Compound & System & Method & Remark & out-of-plane IR intensity per cell [km/mol] \\
\hline
Q³ α-cristobalite SiO$_{2}$(101) surface (4.9 SiOH nm⁻²) & band of the Si-O stretch of OH bonded to Hf and Si (one mode per cell) at the reacting site before the step O-HfCl3* + MeNH2 → O-HfCl2(NHMe)* + HCl (earlier: HfCl4 binds at O-H and loses Cl as HCl), simulation cell of 1.6 nm² & GGA-PBEsol & not checked against measurements; less sure, as it couples to atoms that were held & 27 \\